Compound & Space group & Case & Functional & Remark & Density of states within about 0.2 eV of the Fermi level [states/eV per atom] \\
\hline
VCo₂Ga₃ & P4/mmm & - & hybrid DFT (HSE06) & - & 0.274 \\
RhAu4 & I4/m & (100) surface, 9.5 Å film & HSEsol & - & 0.519 \\
YCuSb₂ & P4/nmm & - & hybrid DFT (HSE06) & - & 0.241 \\
Mg₃La₂Zn₃ & R3m & (112̄0) slab, 5.0 Å film & WC & doubtful & 0.786 \\